MACE-MPA-0 (machine-learned potential) gives Ga2AuPd5Sr2 in P4mm, tetragonal (remark: doubtful: the cell and its end members may not have kept one structure) a SrAu3Ga–SrPd3Ga mixing energy (P4/nmm endmembers as reference) of -9.323 meV/atom.